Simulation summary

formula & symmetry & case & lab value & method & remark & calculated electronic band gap [eV] \\
\hline
AgGaS2 & P3m1 & - & AgGaS2 (I-42d): band gap = 2.56 eV & OFR2 & - & 0.95 \\
RuTi$_2$O$_6$ & P312, trigonal & +0.75% (0001) biaxial strain & - & HSE & - & 0.00 \\
ordered MgZr$_{0.5}$Hf$_{0.5}$N$_2$ & P2/m, monoclinic & - & - & PBE0 & - & 2.79 \\
TiRhCoCd & I$\bar{4}$m2, tetragonal & constrained to the TiRhCoIn lattice & - & GGA-PBEsol & - & 0.00 \\
Sr2SeTe & P4/nmm & - & - & PBEsol+D3(BJ) & - & 1.34 \\
C4Cl3CoO4Ge & R3 & at 1 GPa & - & rVV10 & - & 2.49 \\
β-chromium phosphate & - & ferromagnetic & - & mBJ & - & 2.92 \\
ZrMoSn$_2$S$_8$ & C2/m, monoclinic & ε_[100] = +2.4%, uniaxial & - & GAM & - & 0.00 \\
Cd$_4$HfGeO$_8$ & C2/m, monoclinic & - & - & HLE16 & - & 2.15 \\
BaCu2O2 & I41/amd & - & - & HSE & - & 2.73 \\
CrRh$_5$ & P4/mmm, tetragonal & - & - & GGA-PBEsol & - & 0.00 \\
ordered NaBr$_{0.5}$I$_{0.5}$ & R$\bar{3}$m, rhombohedral & P2/m configuration, 50% heteroatomic pairs & - & GGA-PBEsol & - & 3.24 \\
Mg2Ge & Pnma & -0.8% biaxial strain in the (001) plane & unstrained Mg2Ge (Fm-3m): band gap = 0.57 eV (0 K, indirect) & r²SCAN & - & 0.00 \\
TaWN$_2$ & Imm2, orthorhombic & - & - & HISS & - & 0.00 \\
Fe$_4$CoSn$_2$ & R$\bar{3}$m, rhombohedral & - & - & r²SCAN & - & 0.00 \\
TiW & Cmmm, orthorhombic & - & - & r2SCAN-L & - & 0.00 \\
Cs$_2$TiF$_2$Br$_2$Cl$_2$ & Fmmm, orthorhombic & - & - & BLYP & - & 1.85 \\
Au$_2$Zn$_3$Ga$_3$ & R32, rhombohedral & - & - & DFT-LDA & - & 0.00 \\
Na2ScPSe2S2 & P2/m & - & - & GGA-PBEsol & - & 0.74 \\
silica (SiO$_2$) & Cc, monoclinic & -0.75% (001) biaxial strain & unstrained SiO2 (α-quartz, P3121): band gap = 8.9 eV & HSE & - & 7.46 \\
Y$_2$NbVO$_8$ & I$\bar{4}$m2, tetragonal & -0.5% (110) biaxial strain & - & HSE & - & 5.05 \\
ordered InP$_{0.25}$As$_{0.25}$Sb$_{0.5}$ & Aem2, orthorhombic & at a pressure of 0.5 GPa & - & r2SCANh & - & 0.54 \\
Na$_2$CdGeSe$_3$Te & Cm, monoclinic & - & - & optB88-vdW & - & 0.49 \\
KTe & P-62m & at 0.5 GPa & - & HSE12 & doubtful: differences from other cells or methods may come from unequal k-meshes, smearings or other settings & 1.12 \\